As<sub>2</sub>Ba<sub>2</sub>Zn (space group Ibam, no. 72); DFT-r2SCAN; crystallographic density D<sub>x</sub> 5.29 g/cm^3; energy relative to the most stable decomposition products -65 meV per atom; cohesive energy E<sub>c</sub> 3.42 eV/atom
BiCsZn (space group P-6m2, no. 187); r²SCAN+rVV10; crystallographic density D<sub>x</sub> 5.91 g/cm^3; energy relative to the most stable decomposition products -22 meV per atom; cohesive energy E<sub>c</sub> 2.04 eV/atom; Fermi-level density of states 0.02 per eV per atom
AsS<sub>2</sub>Sc<sub>3</sub> (space group Immm, no. 71); r²SCAN+rVV10; crystallographic density D<sub>x</sub> 4.10 g/cm^3; energy relative to the most stable decomposition products 6 meV per atom; cohesive energy E<sub>c</sub> 5.63 eV/atom; Fermi-level density of states 0.45 per eV per atom
PbSe<sub>4</sub>Tl<sub>2</sub>Zr (space group C2/c, no. 15); r²SCAN+rVV10; crystallographic density D<sub>x</sub> 7.56 g/cm^3; energy relative to the most stable decomposition products -10 meV per atom; cohesive energy E<sub>c</sub> 4.04 eV/atom
Ge<sub>2</sub>Na<sub>4</sub>Te<sub>5</sub> (space group P-1, no. 2); DFT-r2SCAN; crystallographic density D<sub>x</sub> 4.20 g/cm^3; energy relative to the most stable decomposition products -20 meV per atom; cohesive energy E<sub>c</sub> 2.85 eV/atom
CoSi<sub>2</sub>Tm (space group Cmcm, no. 63); DFT-r2SCAN; crystallographic density D<sub>x</sub> 7.56 g/cm^3; energy relative to the most stable decomposition products 6 meV per atom; Fermi-level density of states 0.42 per eV per atom
Au<sub>2</sub>NaRb<sub>2</sub> (space group Immm, no. 71); DFT-r2SCAN; crystallographic density D<sub>x</sub> 5.40 g/cm^3; cohesive energy E<sub>c</sub> 2.13 eV/atom; Fermi-level density of states 0.28 per eV per atom
BeIn<sub>8</sub>Te<sub>16</sub>Y<sub>7</sub> (space group C2, no. 5); DFT-r2SCAN; crystallographic density D<sub>x</sub> 5.61 g/cm^3; energy relative to the most stable decomposition products 72 meV per atom; cohesive energy E<sub>c</sub> 3.78 eV/atom; Fermi-level density of states 0.09 per eV per atom
HgSSc<sub>3</sub> (space group Pnma, no. 62); r²SCAN+rVV10; crystallographic density D<sub>x</sub> 5.93 g/cm^3; energy relative to the most stable decomposition products 20 meV per atom; cohesive energy E<sub>c</sub> 4.42 eV/atom; Fermi-level density of states 0.62 per eV per atom
AlCuHg<sub>2</sub>Te<sub>4</sub> (space group I-42m, no. 121); r²SCAN+rVV10; crystallographic density D<sub>x</sub> 6.79 g/cm^3; energy relative to the most stable decomposition products 7 meV per atom; cohesive energy E<sub>c</sub> 2.69 eV/atom
AgGa5Se4S4 (space group P-42m); DFT-r2SCAN; crystallographic density D<sub>x</sub> 4.54 g/cm^3; energy relative to the most stable decomposition products 13 meV per atom; cohesive energy E<sub>c</sub> 3.48 eV/atom
TiTa6W5 (space group Immm); DFT-r2SCAN; crystallographic density D<sub>x</sub> 16.81 g/cm^3; energy relative to the most stable decomposition products 13 meV per atom; cohesive energy E<sub>c</sub> 7.77 eV/atom; Fermi-level density of states 0.80 per eV per atom
O<sub>8</sub>Sr<sub>3</sub>V<sub>2</sub> (space group R-3, no. 148); DFT-r2SCAN; crystallographic density D<sub>x</sub> 4.46 g/cm^3; cohesive energy E<sub>c</sub> 6.01 eV/atom
B<sub>4</sub>BaPt<sub>6</sub> (space group P-3m1, no. 164); DFT-r2SCAN; crystallographic density D<sub>x</sub> 12.73 g/cm^3; energy relative to the most stable decomposition products 4 meV per atom; cohesive energy E<sub>c</sub> 6.04 eV/atom; Fermi-level density of states 0.28 per eV per atom
Ge<sub>3</sub>La<sub>6</sub>N<sub>2</sub> (space group I4/mmm, no. 139); DFT-r2SCAN; crystallographic density D<sub>x</sub> 5.97 g/cm^3; energy relative to the most stable decomposition products 38 meV per atom; cohesive energy E<sub>c</sub> 5.21 eV/atom; Fermi-level density of states 0.20 per eV per atom
kesterite Ag<sub>2</sub>GeS<sub>4</sub>Zn; r²SCAN+rVV10; crystallographic density D<sub>x</sub> 4.73 g/cm^3; energy relative to the most stable decomposition products -10 meV per atom; cohesive energy E<sub>c</sub> 3.52 eV/atom; vs experiment: Ag2GeS4Zn (tetragonal): density = 4.6799 g/cm³ (calculated from X-ray cell)